| compound | space group | system | functional | ionization energy [eV] |
|---|---|---|---|---|
| K2Y4Cu4Se9 (potassium yttrium copper selenide) | C2/m | (001) face, outermost layer Se, subsurface KCu, from the bulk band edges | DFT-r2SCAN | 4.20 |
| Ca2HfSnN4 (calcium hafnium tin nitride) | P2/m | (10-1) face, outermost layer N, subsurface CaSn, from the bulk band edges | DFT-HSE06 | 4.25 |
| K2NaNiF6 | I4/mmm | (100) surface, ending in 2 F over K2NaNiF2, from the bulk band edges | DFT-HSE06 | 8.45 |
| BeSnSb2 (beryllium tin antimonide) | I-42d | (001) face, outermost layer a half layer of Sb, subsurface BeSn, from the bulk band edges | DFT-HSE06 | 4.91 |
| BiVSbO6 (110) | C2/c | outermost layer VSb, subsurface 4 O, from the bulk band edges | r²SCAN+U | 5.36 |
| cesium bis(fluorosulfonyl)imide (CsNS2O4F2) | P2_1/c | (10-1) face, outermost layer O, subsurface N, from the bulk band edges | DFT-HSE06 | 8.82 |
| YScN2 | R-3m | (10-14) surface, ending in YScN2 over YScN2, from the bulk band edges | DFT-r2SCAN | 3.49 |
| Sn4Se3S (10-1) | Pm | outermost layer Se, subsurface Sn, from the bulk band edges | r²SCAN+rVV10 | 5.72 |